First-principles data

| Crystal | Case | Theory | Remark | Isotropic ¹³⁷Ba hyperfine coupling a [MHz] | Anisotropic ¹³⁷Ba hyperfine parameter b (A∥ = a + 2b) [MHz] |
|---|---|---|---|---|---|
| monoclinic HfO2 | (Ba_Hf–F_O) defect complex, charge 0, spin 1/2, on the O site with 3 Hf at a mean 2.08 Å, about C1 symmetry, nucleus: Ba with 1 F at 2.40 Å and 7 O at 2.40 to 3.25 Å, part of the defect, 4.43 Å from the atom with the most spin | r²SCAN on HSE06 geometries | this charge is never the stable one; the isotropic part lacks core polarization | 91.2 | 29.9 |